{"compound": "Ca2BiTaO6", "space_group": "R-3", "system": "substitutional tin on the bismuth site (SnBi), 1 out of 4", "method": "r2SCAN meta-GGA", "remark": "doubtful", "net magnetic moment of the simulation cell (spin only) [Bohr magnetons]": 0.407, "highest spin magnetic moment among all atomic sites [Bohr magnetons]": 0.100}
{"compound": "Sn2Ge3SeTe4", "space_group": "R3m", "system": "(11-20) surface, 4.3 Å film", "method": "r2SCAN+rVV10", "remark": "doubtful: it includes the strain energy of another functional's geometry", "E_surf [J m⁻²]": 0.3}
{"compound": "MnB4", "space_group": "Pnnm", "system": "(010) surface, 13.3 Å film", "method": "mBEEF", "net magnetic moment μ [μ_B/atom]": 0.2}
{"compound": "Rb2Te5", "space_group": "C2/m", "system": "(110) facet, 6.7 Å slab", "method": "evGW0@r2SCAN", "theoretical lowest direct bandgap [eV]": 2.814}